{"formula": "perovskite SrZrO3 with 2 Ta substituting for Zr and 1 Sr vacancy per 8 formula units", "case": "lowest arrangement found, stress-free, space group P1, pseudocubic axes a ≤ b ≤ c", "xc": "DFT (PBEsol)", "remark": "not checked against measurements; the cell is polar, so this may be a frozen ferroelectric's response; includes local shifts around the defects", "P_ionic from formal oxidation states [μC/cm²]": 4.3}
{"formula": "BaTiO3 (perovskite, 8 f.u. cell, 3 Nd in place of Ba, 3 Al in place of Ti)", "case": "one quasi-random cell, stress-free, space group P1, pseudocubic axes a ≤ b ≤ c", "xc": "DFT-LDA", "remark": "not checked against measurements; the cell is polar, so this may be a frozen ferroelectric's response; includes local shifts around the defects", "P_ionic from formal oxidation states [μC/cm²]": 6.4}
{"formula": "perovskite KTaO3 with 4 Na for K in 8 formula units", "case": "one quasi-random cell, stress-free, space group Pmmm, pseudocubic axes a ≤ b ≤ c", "xc": "DFT-LDA", "remark": "not checked against measurements; functionals give different space groups; the soft mode is very sensitive to the pseudopotentials; includes local shifts around the defects", "P_ionic from formal oxidation states [μC/cm²]": 0.0}
{"formula": "perovskite BaTiO3 with 1 K for Ba and 1 Nb for Ti in 8 formula units", "case": "one quasi-random cell, stress-free, space group Cm, pseudocubic axes a ≤ b ≤ c", "xc": "DFT-LDA", "remark": "not checked against measurements; the cell is polar, so this may be a frozen ferroelectric's response; includes local shifts around the defects", "P_ionic from formal oxidation states [μC/cm²]": 17.0}
{"formula": "(Pb, Ta) co-doped anatase TiO2 (1 Pb_Ti + 2 Ta_Ti in 16 f.u.)", "case": "lowest arrangement found, stress-free, space group P1, the ideal anatase cell's axes a ≤ b", "xc": "DFT (PBEsol)", "remark": "not checked against measurements; the cell is polar, so this may be a frozen ferroelectric's response; includes local shifts around the defects", "P_ionic from formal oxidation states [μC/cm²]": 3.7}
{"formula": "(Be, Sb) co-doped anatase TiO2 (1 Be_Ti + 2 Sb_Ti in 16 f.u.)", "case": "lowest arrangement found, stress-free, space group P1, the ideal anatase cell's axes a ≤ b", "xc": "DFT-LDA", "remark": "not checked against measurements; the cell is polar, so this may be a frozen ferroelectric's response; includes local shifts around the defects", "P_ionic from formal oxidation states [μC/cm²]": 7.7}
{"formula": "RP-structured Ca4Zr3O10", "case": "(001) film at +2% biaxial strain, space group Pc, the ideal Ruddlesden-Popper cell's axes a ≤ b", "xc": "r2SCAN+rVV10", "remark": "not checked against measurements; the Ruddlesden-Popper cell can't hold tilts that may lower it", "P_ionic from formal oxidation states [μC/cm²]": 21.7}
{"formula": "perovskite SrZrO3 with 1 Ca substituting for Zr and 1 O vacancy per 8 formula units", "case": "lowest arrangement found, stress-free, space group P1, pseudocubic axes a ≤ b ≤ c", "xc": "r2SCAN+rVV10", "remark": "not checked against measurements; the cell is polar, so this may be a frozen ferroelectric's response; includes local shifts around the defects", "P_ionic from formal oxidation states [μC/cm²]": 4.9}
{"formula": "PbTiO3 in its perovskite form", "case": "(110) film at 0% biaxial strain, space group P1, pseudocubic axes a ≤ b", "xc": "r2SCAN+rVV10", "remark": "not checked against measurements; the cell is polar, so this may be a frozen ferroelectric's response", "P_ionic from formal oxidation states [μC/cm²]": 53.2}
{"formula": "perovskite BaTiO3", "case": "(001) film clamped to the lattice of LaNiO3, space group P4mm, pseudocubic axes a ≤ b", "xc": "DFT (PBEsol)", "remark": "not checked against measurements; the cell is polar, so this may be a frozen ferroelectric's response", "P_ionic from formal oxidation states [μC/cm²]": 50.3}
{"formula": "perovskite SrTiO3/SrZrO3 (110) superlattice", "case": "2 and 2 cation planes in turn, stress-free, space group Pc, pseudocubic axes a ≤ b", "xc": "r2SCAN+rVV10", "remark": "not checked against measurements; the cell is polar, so this may be a frozen ferroelectric's response; omits the quantum motion that keeps real SrTiO3 non-polar", "P_ionic from formal oxidation states [μC/cm²]": 12.7}
{"formula": "perovskite BaZrO3 with 1 Zn substituting for Zr and 1 O vacancy per 8 formula units", "case": "lowest arrangement found, stress-free, space group Cm, pseudocubic axes a ≤ b ≤ c", "xc": "r2SCAN+rVV10", "remark": "not checked against measurements; the cell is polar, so this may be a frozen ferroelectric's response; its symmetry isn't settled; includes local shifts around the defects", "P_ionic from formal oxidation states [μC/cm²]": 5.0}